Compound & Symmetry & Functional & Remark & Electron effective mass [mₑ] \\
\hline
trigonal BaPBiO6 & P312 & r2SCAN+D3(BJ)-ATM & - & 0.51 \\
trigonal Fe2SrO6 & P-31m & LDA+U & not the ground state & 1.34 \\
rhombohedral HfLa2SrO6 & R3 & r²SCAN & - & 0.63 \\
tetragonal ZnBe2MgSe4 & P-42m & HSEsol & - & 0.32 \\